rev-vdW-DF2 gives SiCl2OC(CH3)(CHC(CH3)(O))(ads) → acac(ads) + SiCl2(ads) on CoSi2(110) (Co/Si-terminated) (acac: acetylacetonate) (remark: not checked against measurements) a ΔE_rxn (species adsorbed separately) of 0.27 eV.
optB88-vdW//rev-vdW-DF2 gives H2 dissociation (H2* → 2 H*) on Ir(111) with 2.5 preadsorbed Cp ligands per nm² (slab cell with a surface area of 1.61 nm²) (remark: not checked against measurements) a ΔE_rxn (species adsorbed separately) of -0.73 eV.
optB88-vdW//rev-vdW-DF2 gives the splitting of SiCl2CH3* into CH3* and SiCl2* on the scandium/silicon-terminated (010) face of ScSi (c the shortest axis, b the longest) (remark: not checked against measurements) a ΔE_rxn (species adsorbed separately) of 0.16 eV.
HSE06-D3(BJ)//r2SCAN+rVV10 gives the reaction O-H* + ZnEt2 → O-ZnEt* + C2H6 (first ligand exchange) on hydroxylated monoclinic ZrO2(-111) with 2.3 terminal OH, 2.3 bridging OH and 2.3 H2O per nm² (in-plane supercell area 1.33 nm²) (remark: not checked against measurements; other bonds change too) a reaction energy ΔE, separated reactants → separated products of -1.36 eV, a reaction energy excluding product desorption (separated reactants to adsorbed products) of -1.69 eV and a desorption energy E_des (gaseous product) of 0.34 eV.
PBE0-D3(BJ) on r2SCAN+rVV10 geometries gives the reaction S-S + NH3 → S-NH2 + H-S of one molecule with one S-S bond in GeS2 with an amorphous structure (at one 2.06 Å bond picked as typical, with the attacked S bonded to 2 S, and the leaving S to 1 S and 1 Ge at an angle of 96° to the bond) (remark: the same calculation in r2SCAN+rVV10 missed its lab check on reaction energies; a learned potential made the glass) a reaction energy relative to the gas-phase molecule and the pristine glass (negative = exothermic) of 0.19 eV.
rev-vdW-DF2 on r2SCAN+rVV10 geometries predicts that the reaction Ta-O + HBr → Ta-Br + H-O of one molecule with one Ta-O bond in Ta2O5 with an amorphous structure (for one 2.01 Å Ta–O bond chosen for its low-energy transition state, attacked Ta coordinated by 5 O, leaving O by 3 Ta, Ta–O–Ta angles 100° and 141° to that bond) (remark: the same calculation in r2SCAN+rVV10 missed its lab check on reaction energies; a learned potential made the glass; the search is unsure in glasses with a metal; the attacked bond doesn't fully break) has a reaction energy relative to the gas-phase molecule and the pristine glass (negative = exothermic) of 0.51 eV.
HSE06-D3(BJ)//r2SCAN+rVV10 predicts that the etch step (*Ge)2(*GeH)GeH + H(g) → (*Ge)(*GeH)GeH2 + *Ge• (H• breaking the Ge-Ge back bond) on (2×1) Ge(100) with H on every dimer atom, one each (1.28 nm² slab cell) (remark: not checked against measurements) has a reaction energy referenced to the separated reactants of -0.94 eV.
r2SCAN+rVV10//rev-vdW-DF2 predicts that CHCHCHCHCCHCH(a) → CHCHCCHCHCHC(a) + H(a) on the Rh(100) facet (remark: not checked against measurements) has a ΔE_rxn (species adsorbed separately) of -0.25 eV.
HSE06-D3(BJ)//r2SCAN+rVV10 with a ωB97M-V cluster correction predicts that the etch step (*C)2(*CH)CH + I(g) → (*C)2(*CH)C• + HI(g) (I• taking H) on diamond(100)-(2×1):H, one H on each dimer atom (1.01 nm² slab cell) (remark: not checked against measurements; without the halogen atom's spin-orbit coupling) has an overall reaction energy, separated reactants to separated products of 1.47 eV.
r2SCAN+rVV10//rev-vdW-DF2 gives the elementary step NH3* → NH2* + H* on CH3-covered Ru(0001) with 6.9 preadsorbed CH3 per nm² (slab cell with a surface area of 1.02 nm²) (remark: not checked against measurements) a ΔE_rxn (species adsorbed separately) of 0.17 eV.
HSE06-D3(BJ)//r2SCAN+rVV10 predicts that the reaction O-AlEt2* + H2O2 → O-AlEt(OOH)* + C2H6 (co-reactant's ligand exchange; following O-H* + AlEt3 → O-AlEt2* + C2H6; the grafted Al is bonded to one O and one OH of the surface) on α-cristobalite SiO2(101) with a single-silanol surface concentration of 4.9 × 10¹⁴ cm⁻² (A_cell = 1.63 nm²) (remark: not checked against measurements) has an overall reaction energy ΔE (isolated reactants → isolated products) of -1.34 eV, a reaction energy from separated reactants to separated products at the most favorable site found of -1.75 eV and an energy change on going from infinitely separated reactants to surface-bound products, before any desorb of -1.28 eV.
rev-vdW-DF2 predicts that CH2C(CH)N* → CH2CCH* + N* on Al/Cu-terminated θ-CuAl2(101) (remark: not checked against measurements; the surface itself rearranges) has a ΔE_rxn (species adsorbed separately) of -0.03 eV.
rev-vdW-DF2 gives the reaction Ni(Cp)* → Ni* + (Cp)* on Al-terminated Ni2Al3(10-11) (remark: this method puts whole depositions too far uphill) a ΔE_rxn (species adsorbed separately) of 0.71 eV.
rev-vdW-DF2 predicts that the reaction Si2H6* → 2 SiH3* on Ni/Si-terminated NiSi(111) precovered with 1.3 iPr-amd per nm² (1.54 nm² cell, iPr-amd: N,N'-diisopropylacetamidinate) (remark: not checked against measurements; an adsorbed state may be short-lived) has a ΔE_rxn (species adsorbed separately) of -1.17 eV.
RPBE//rev-vdW-DF2 predicts that the reaction Ru(Me-amd)2(CO)2* → Ru(Me-amd)2(CO)* + CO* on Ru/Si-terminated CsCl-type RuSi(110) (Me-amd: N,N'-dimethylacetamidinate) (remark: this method puts whole depositions too far uphill) has a ΔE_rxn (species adsorbed separately) of -1.85 eV.
r2SCAN+rVV10//rev-vdW-DF2 predicts that the cleavage of SiH3CH3* into SiH2CH3* and H* on the (100) face of Co/Si-terminated CoSi predosed with 0.6 iPr-dad per square nanometre (1.56 nm² cell, iPr-dad: 1,4-diisopropyl-1,4-diazabutadiene) (remark: not checked against measurements; the energy of spin polarization is rev-vdW-DF2's; an adsorbed state may be short-lived; it may split as it lands; the slab's lower magnetic state isn't used) has a ΔE_rxn (species adsorbed separately) of -0.67 eV.